Calculated properties

Within r2SCAN, RaAg4S3 in Cmcm is found to have an average QTAIM charge of Ag of 0.32 e, an average QTAIM charge of Ra of 1.54 e and an average QTAIM charge of S of -0.94 e.